Calculated properties

Calculations on Ca26RuC27Se9 (P3m1) with HSE06 hybrid DFT yield a volume of 18.8 Å³ per atom.